First-principles data

Task: estimate the PBEsol result for Be2KBr3Cl2 in C2, no. 5.
Answer: formation energy per atom -1.38 eV/atom